BN (F-43m), interstitial Pt, with the pure elements as reservoirs; DFT-HSE06 (remark: a lower state may be missing; the guest may have taken a host atom's site; not converged with the cell's size; a hybrid suits this metal reservoir poorly; not checked against measurements); formation energy with Fermi level in mid gap 18.96 eV; most stable charge with Fermi level in mid gap 0.00 e; formation energy with Fermi level at valence band top (charge +1) 16.31 eV; formation energy with Fermi level at valence band top (charge 0) 18.96 eV; formation energy with Fermi level at valence band top (charge -1) 22.57 eV
monoclinic Al7BN8 (Cm, monoclinic), Pd_B, ordered alloy, under the most favorable growth conditions for the defect, Δμ_Pd = -0.13 eV and Δμ_B = -1.72 eV relative to the elemental phases; r²SCAN with HSE06 band edges (remark: the host itself is unstable; the chemical potentials are unsure; not converged with the cell's size; not checked against measurements); formation energy with Fermi level in mid gap 2.20 eV
Al2SbAs (P-4m2), W on Al's site, an ordered alloy, in the growth that favours it most, with chemical potentials relative to the elements of 0 eV for W and -0.48 eV for Al; r²SCAN+rVV10 with HSE06 band edges (remark: not checked against measurements); formation energy with Fermi level in mid gap 3.33 eV
cubic ordered In0.25Al0.75As (P-43m, cubic), Pd_In, ordered compound, μi set to the pure elements; rev-vdW-DF2 with HSE06 band edges (remark: not checked against measurements); formation energy with Fermi level in mid gap 1.66 eV; most stable charge with Fermi level in mid gap -1 e
HfSiO4 (I41/amd), Br on O's site, with the pure elements as reservoirs; r²SCAN with HSE06 band edges (remark: not converged with the cell's size; not checked against measurements); formation energy with Fermi level in mid gap 7.14 eV; most stable charge with Fermi level in mid gap 1 e
cubic ordered Ga0.75Al0.25P (P-43m, cubic), Sb_Al, ordered compound, μi set to the pure elements; r²SCAN with HSE06 band edges (remark: not checked against measurements); formation energy with Fermi level in mid gap 3.47 eV; most stable charge with Fermi level in mid gap 1 e
ferroelectric LN (R3c, rhombohedral), Pd_Nb, Δμi = 0 for all elements, relative to the elemental phases; DFT-HSE06 (remark: a hybrid suits this metal reservoir poorly; not checked against measurements); formation energy with Fermi level in mid gap 9.81 eV; most stable charge with Fermi level in mid gap -1 e; formation energy with Fermi level at valence band top (charge +4) 5.48 eV; formation energy with Fermi level at valence band top (charge 0) 10.96 eV; formation energy with Fermi level at valence band top (charge -1) 12.37 eV; formation energy with Fermi level at valence band top (charge -2) 15.32 eV
zircon-type ZrSiO4, Pd_Si, Δμi = 0 for all elements, relative to the elemental phases; rev-vdW-DF2 with HSE06 band edges (remark: not converged with the cell's size; not checked against measurements); formation energy with Fermi level in mid gap 10.11 eV; most stable charge with Fermi level in mid gap -1 e
BiSbTe3 (P2/m), Co on Bi's site, an ordered alloy, with the pure elements as reservoirs; r²SCAN+rVV10 with HSE06 band edges (remark: an unsure finite-size correction; not checked against measurements); formation energy with Fermi level in mid gap 1.08 eV; most stable charge with Fermi level in mid gap -1 e
antiferroelectric PZO, Cu_i, Δμi = 0 for all elements, relative to the elemental phases; r²SCAN with HSE06 band edges (remark: a lower state may be missing; not checked against measurements); formation energy with Fermi level in mid gap 1.30 eV; most stable charge with Fermi level in mid gap 1 e
cubic ordered Mg0.125Zn0.875Se (F-43m, cubic), Na_Mg, ordered compound, μi set to the pure elements; r²SCAN with HSE06 band edges (remark: not checked against measurements); formation energy with Fermi level in mid gap 1.61 eV; most stable charge with Fermi level in mid gap -1 e
wurtzite CdSe (P63mc), Rh on Cd's site, with the pure elements as reservoirs; rev-vdW-DF2 with HSE06 band edges (remark: not checked against measurements); formation energy with Fermi level in mid gap 2.52 eV; most stable charge with Fermi level in mid gap 0.00 e
rhombohedral ordered PbZr0.5Ti0.5O3 (R3m, rhombohedral), Cr_i, Δμi = 0 for all elements, relative to the elemental phases; DFT-HSE06 (remark: a lower state may be missing; a hybrid suits this metal reservoir poorly; not checked against measurements); formation energy with Fermi level in mid gap -0.61 eV; most stable charge with Fermi level in mid gap 3 e; formation energy with Fermi level at valence band top (charge +4) -7.15 eV; formation energy with Fermi level at valence band top (charge +3) -6.49 eV; formation energy with Fermi level at valence band top (charge +2) -4.53 eV; formation energy with Fermi level at valence band top (charge +1) -1.54 eV
cubic STO, Ir_Sr, Δμi = 0 for all elements, relative to the elemental phases; r²SCAN with HSE06 band edges (remark: not checked against measurements); formation energy with Fermi level in mid gap 8.04 eV; most stable charge with Fermi level in mid gap 1 e
tetragonal ordered Mg0.5Zn0.5Se (P-4m2, tetragonal), Gd_Mg, ordered compound, μi set to the pure elements; DFT-HSE06 (remark: the guest's 4f shell is frozen; not checked against measurements); formation energy with Fermi level in mid gap -0.86 eV; most stable charge with Fermi level in mid gap 1 e; formation energy with Fermi level at valence band top (charge +1) -2.33 eV
tellurobismuthite (bismuth(III) telluride), Fe_i, Δμi = 0 for all elements, relative to the elemental phases; r²SCAN+rVV10 with HSE06 band edges (remark: a lower state may be missing; not checked against measurements); formation energy with Fermi level in mid gap 1.13 eV; most stable charge with Fermi level in mid gap 2 e